Simulation summary

DFT-r2SCAN gives the (110) surface plane of Rh2CoSe6 [C2/m, No. 12] (t_film = 3.6 Å) a magnetization M of 0.16 μ_B/atom.